Na₂YKI₅Br in P1, constrained to the Na₂YAgI₅Br lattice by PET-OMat-S (machine-learned potential) → lowest optical phonon at the zone centre (negative if imaginary) 33.12 cm⁻¹